We ran DFT-r2SCAN on Al2Au6Zr (P-3m1) and found that its colour CIELAB (L*) is 77, its colour CIELAB (a*) is 2, its colour CIELAB (b*) is 1 and its colour CIELAB (C*) is 2.

We ran DFT-r2SCAN on ScIrSi2 (Pnma) and found that its colour CIELAB (L*) is 76, its colour CIELAB (a*) is -2, its colour CIELAB (b*) is -1 and its colour CIELAB (C*) is 2.

We ran DFT-r2SCAN on Y2Zr (I4/mmm) and found that its colour CIELAB (L*) is 79, its colour CIELAB (a*) is 0.00, its colour CIELAB (b*) is 4 and its colour CIELAB (C*) is 4.

We ran DFT-r2SCAN on Au2PdY3 (P4/mmm) and found that its colour CIELAB (L*) is 69, its colour CIELAB (a*) is 12, its colour CIELAB (b*) is 21 and its colour CIELAB (C*) is 24.

We ran DFT-r2SCAN on AgCuBaAs2 (I-4m2) and found that its colour CIELAB (L*) is 74, its colour CIELAB (a*) is -3, its colour CIELAB (b*) is 5 and its colour CIELAB (C*) is 6.

When Zn4Mg7Sr3 (C2/m) is calculated with DFT-r2SCAN, the colour CIELAB (L*) is 88, the colour CIELAB (a*) is 2, the colour CIELAB (b*) is 5 and the colour CIELAB (C*) is 5.

We ran DFT-r2SCAN on RuZr5Sb3 (P63/mcm) and found that its colour CIELAB (L*) is 78, its colour CIELAB (a*) is 0.00, its colour CIELAB (b*) is 2 and its colour CIELAB (C*) is 2.

When Ca3Mg4Ge4 (Immm) is calculated with DFT-r2SCAN, the colour CIELAB (L*) is 78, the colour CIELAB (a*) is 0.00, the colour CIELAB (b*) is -7 and the colour CIELAB (C*) is 7.

We ran DFT-r2SCAN on Mg2YGe (P4/mmm) and found that its colour CIELAB (L*) is 80, its colour CIELAB (a*) is -3, its colour CIELAB (b*) is -2 and its colour CIELAB (C*) is 4.

We ran r2SCAN+rVV10 on BiGeTe3 (C2/m) and found that its colour CIELAB (L*) is 85, its colour CIELAB (a*) is -1, its colour CIELAB (b*) is 1 and its colour CIELAB (C*) is 1.

We ran DFT-r2SCAN on Ca3PtAl3Si2 (P-62m) and found that its colour CIELAB (L*) is 77, its colour CIELAB (a*) is -4, its colour CIELAB (b*) is 7 and its colour CIELAB (C*) is 8.

When Ru4NbZr5 (P4/mmm) is calculated with DFT-r2SCAN, the colour CIELAB (L*) is 78, the colour CIELAB (a*) is 2, the colour CIELAB (b*) is 3 and the colour CIELAB (C*) is 4.